{"compound": "polar orthorhombic Hf₀.₅Zr₀.₅O₂ (space group 29) with cation-site Ca at 3.12% and compensating O vacancies on 1.56% of the O sublattice", "system": "(001) epitaxial film, +3% biaxial strain, alloy modeled by one Zr₁₆Hf₁₅CaO₆₃ SQS", "method": "r²SCAN+rVV10", "effective coordination number of Ca": 5.9, "mean bond length of Ca [Å]": 2.333, "effective coordination number of Hf": 6.4, "mean bond length of Hf [Å]": 2.138, "effective coordination number of Zr": 6.4, "mean bond length of Zr [Å]": 2.155}